Calculated properties

1. hexagonal Sr4Nb2O9 (space group P63/m, no. 176): G₀W₀@r2SCAN, with spin-orbit coupling where it matters, at 300 K conduction-band density of states mass from G₀W₀ 2.02 m_0
2. chalcopyrite AgGaSe2: G₀W₀@r2SCAN, with spin-orbit coupling where it matters, at 300 K conduction-band density of states mass from G₀W₀ 0.12 m_0
3. trigonal Cd5TeSe4 (space group P3m1, no. 156): G₀W₀@r2SCAN, with spin-orbit coupling where it matters, at 300 K conduction-band density of states mass from G₀W₀ 0.12 m_0
4. orthorhombic CaTiO3 (space group Pnma): G₀W₀@r2SCAN, with spin-orbit coupling where it matters, at 300 K conduction-band density of states mass from G₀W₀ 1.29 m_0
5. Ag2HgSnTe2S2 (space group C2): G₀W₀@r2SCAN, with spin-orbit coupling where it matters, at 300 K conduction-band density of states mass from G₀W₀ 0.07 m_0
6. Ga2Te3 (space group Cc): G₀W₀@r2SCAN, with spin-orbit coupling where it matters, at 300 K conduction-band density of states mass from G₀W₀ 0.50 m_0
7. ilmenite-type CuVO3 (space group R-3, no. 148), start: r²SCAN, carriers: electrons: G₀W₀@r2SCAN, with spin-orbit coupling where it matters, at 300 K conduction-band density of states mass from G₀W₀ 9.50 m_0
8. NbO(AsO4) (space group P4/n): G₀W₀@r2SCAN, with spin-orbit coupling where it matters, at 300 K conduction-band density of states mass from G₀W₀ 1.27 m_0
9. tetragonal BeZnSi2P4 (space group I-4, no. 82): G₀W₀@r2SCAN, with spin-orbit coupling where it matters, at 300 K conduction-band density of states mass from G₀W₀ 0.91 m_0
10. monoclinic Ag2CdSiSe2S2 (space group C2, no. 5): G₀W₀@r2SCAN, with spin-orbit coupling where it matters, at 300 K conduction-band density of states mass from G₀W₀ 0.18 m_0
11. tetragonal Ag2AlBS4 (space group I-4, no. 82): G₀W₀@r2SCAN, with spin-orbit coupling where it matters, at 300 K conduction-band density of states mass from G₀W₀ 0.24 m_0
12. orthorhombic Ba2In2O5: G₀W₀@r2SCAN, with spin-orbit coupling where it matters, at 300 K conduction-band density of states mass from G₀W₀ 0.26 m_0
13. tetragonal Ag2InGaS4 (space group I-4, no. 82): G₀W₀@r2SCAN, with spin-orbit coupling where it matters, at 300 K conduction-band density of states mass from G₀W₀ 0.17 m_0
14. monoclinic Zn2Si2AsP3 (space group C2, no. 5): G₀W₀@r2SCAN, with spin-orbit coupling where it matters, at 300 K conduction-band density of states mass from G₀W₀ 0.61 m_0
15. zircon-type ThGeO4, start: r²SCAN, carriers: electrons: G₀W₀@r2SCAN, with spin-orbit coupling where it matters, at 300 K conduction-band density of states mass from G₀W₀ 0.31 m_0